First-principles data

compound; symmetry; system; method; remark; conduction-band effective mass [m_e]
bct-BN; -; -; TPSS; -; 0.42
hexagonal tungsten selenide (WSe2); P-6m2, no. 187; +5.4% shear, axes [11-20] and [1-100]; mTASK; doubtful; 0.47
ilmenite LiNbO3; -; -; vdW-DF-cx; doubtful; 2.13
trigonal Mg5Se3Te3Zn; P3m1, no. 156; +1.5% (11-20) biaxial strain, out-of-plane dimension fixed; r2SCAN; -; 0.19
rhombohedral CdN3O6Tl; R3, no. 146; -; SCAN; -; 2.27
monoclinic AlFe2GaH12K2; C2, no. 5; +3% equibiaxial strain in (001); PBEsol; -; 1.33
orthorhombic Al3AsN2; Cmc2_1, no. 36; +0.75% equibiaxial strain in (001); r2SCAN; -; 0.34
CuAlTe2; I-42d; -0.75% uniaxial strain along [001]; PBEsol+D3; -; 0.10
trigonal Cd3Mg3S4Se2; P3m1, no. 156; +3% (0001) biaxial strain, out-of-plane dimension fixed; GAM; -; 0.19
orthorhombic CO2; Cmce, no. 64; -; LDA; -; 1.33
trigonal Al4Ga4S4SeTe3; P3m1, no. 156; uniaxial strain ∥ [11-20]: -4.5%; LDA; doubtful; 0.43
tetragonal Al4Sb2SeSn; I-42m, no. 121; -; HSE12s; -; 0.19
monoclinic As4Ga5InP2; Pm, no. 6; -1.2% equibiaxial strain in (001); HSE06; -; 0.08
monoclinic N2Se2Sr5; C2/m, no. 12; -3% equibiaxial strain in (001); HSE06; -; 0.28
rhombohedral CaO8S2Sr; R-3, no. 148; uniaxial strain ∥ [0001]: -1.6%; LAK; -; 0.48
rhombohedral AsB2P; R3m, no. 160; -1.2% equibiaxial strain in (10-10); WC; -; 0.30
monoclinic Li2MgS3SeZr; Pm, no. 6; -; vdW-DF-cx; -; 0.41
monoclinic Ca2MnO6Sb; C2/m, no. 12; +2.4% shear, axes [001] and [010]; PBEsol; "not the ground state; doubtful: the gap is so narrow that the bands may be inverted"; 0.80
AgTaO3; C2/m; at 1.5 GPa; SCAN; -; 0.52
La2WO6; Pmn21; -0.75% biaxial strain in the (001) plane; PBEsol; -; 1.40
rhombohedral AlO6SbZn2; R3, no. 146; -; optB88-vdW; -; 0.24
C6H6O7; P212121; at 1 GPa; LDA; doubtful; 5.49
tetragonal calcium carbide (CaC2); I4/mmm, no. 139; +1.5% equibiaxial strain in (001); optB88-vdW; -; 0.46
cubic magnesium mercury sulfide (MgHg3S4); P-43m, no. 215; -; r2SCAN; -; 0.10